Computed values

According to OFR2, Zn4SSeTe2 in #38 has a cell volume per atom of 24.2 Å3/atom. At the HSE level, Li2YO6I in #148 (4 GPa) shows a theoretical direct gap Eg,dir of 5.218 eV. According to PET-MAD-S 1.6 (machine-learned potential), Cd2Si2PSbAs2 in C2 has a cell volume per atom of 24.7 Å3/atom. At the r²SCAN+SOC level, RaSrSe2 in #166 shows a cell volume per atom of 35.2 Å3/atom. According to GGA-PBEsol, RbZnSbCl6 in #149 has a ΔEf of -1.26 eV atom⁻¹. At the LDA level, CeAu2Al in Fm-3m (on the lattice of CeAu2In) shows a theoretical bandgap of 0.00 eV. At the r²SCAN+SOC level, Ag2B in #71 shows a cell volume per atom of 14.6 Å3/atom. According to PBEsol+DMFT, InVO4 in #63 (sheared by +2.25% between the [010] and [001] axes) has a highest long-lived on-site d-electron moment in the paramagnetic (PM) phase of 0.015 μ_B and a maximum instantaneous local moment of a d shell of 1.476 μ_B. At the B1WC level, FrCs3Br4 in #65 shows a theoretical bandgap of 5.43 eV. According to HSE, Sr2CdSb2 in #36 has a ΔEf of -0.98 eV atom⁻¹. At the r²SCAN+SOC level, CaLa2Zn in #123 (-1.6% equibiaxial strain in (100)) shows a cell volume per atom of 33.3 Å3/atom. At the GGA-PBEsol level, MgScCu2 in #194 shows a C33 of 161.4 GPa, a C44 of 33.41 GPa, a VRH Poisson's ratio of 0.323, a longitudinal acoustic velocity (polycrystalline average) of 5.167 km s⁻¹, a vt (polycrystal) of 2.641 km s⁻¹ and a Debye temperature ΘD from the average sound velocity of 347.5 K. According to r²SCAN+D3(BJ), LaSeBr in P4/nmm (remark: without LO-TO splitting) has a highest phonon wavenumber at q = 0 (without LO–TO splitting) of 193 cm-1. According to PET-MAD-S 1.6 (machine-learned potential), ordered MoGe0.2Si0.8 in #123 has a cell volume per atom of 14.0 Å3/atom. At the HSE level, WPt2Cu in #123 (-1.5% equibiaxial strain in (100)) shows a softest optical mode frequency at q = 0 (negative if unstable) of 107.9 cm-1. According to GGA-PBEsol, CoNiAl4 in #123 has a density of electronic states g(E) within roughly 0.4 eV on either side of the Fermi level of 0.551 states/eV per atom and a highest zone-center phonon frequency of the computed cell of 334.8 cm-1. According to GGA-PBEsol, Sr2PtCoSi2 in #115 has a cell volume per atom of 22.6 Å3/atom. According to GGA-PBEsol, Cs2K3NaH4Br2 in Amm2 (remark: doubtful) has a hole effective mass (harmonic mean over directions) of 2.187 m_e. According to HSE, PtCu2Al in F-43m (remark: without LO-TO splitting) has a highest phonon wavenumber at q = 0 (without LO–TO splitting) of 278 cm-1. According to HSE, BaCdCu in #187 has a Debye temperature ΘD from the average sound velocity of 109.5 K. At the GGA-PBEsol level, Ni3CuAl2 in #156 shows a cell volume per atom of 12.0 Å3/atom. According to SevenNet-0 (machine-learned potential), CuAuIn2Te4 in #82 has a cell volume per atom of 32.9 Å3/atom. At the HSE level, V3IrGeSi3 in #146 shows a softest optical mode frequency at q = 0 (negative if unstable) of 134.7 cm-1. According to LAK, LaPdSi in #187 (ε_[1-100] = +1.2%, uniaxial) has a density of electronic states g(E) within roughly 0.2 eV on either side of the Fermi level of 0.687 states/eV per atom, a ⟨vF⟩ of 4.185 10⁵ m/s, a strain energy per atom of 0.836 meV/atom and a stress along the uniaxial loading direction (positive for tension) of 0.984 GPa. According to HSE, Tl3In2Cl2Br3 in #8 (+2.4% equibiaxial strain in (001)) has a theoretical bandgap of 2.55 eV. At the HSE12s level, Ni2GeO4 in #227 (8 GPa) shows a cell volume per atom of 9.5 Å3/atom. At the SevenNet-l3i5 (machine-learned potential) level, Dy2AsO2 in #139 shows a cell volume per atom of 18.4 Å3/atom. At the PET-OMat-S (machine-learned potential) level, ScPtCo2 in #123 (10 GPa) (remark: doubtful: it relaxed to a cell whose proportions differ from the given one's by over 8%; without LO-TO splitting) shows a highest phonon wavenumber at q = 0 (without LO–TO splitting) of 305 cm-1. According to HSE, Cd3Se2Te in #25 (fixed Hg3Se2Te cell) has a theoretical direct gap Eg,dir of 1.298 eV. According to r²SCAN+D4, GaAl3N3As in #6 has a cell volume per atom of 13.0 Å3/atom. At the LAK level, SrH2PbO2Br2 in Cm (remark: doubtful: it includes the strain energy of another functional's geometry) shows a ΔEf of -1.82 eV atom⁻¹. According to PET-MAD-S 1.6 (machine-learned potential), Cs2LiAlF6 in #164 has a ΔEf of -3.48 eV atom⁻¹.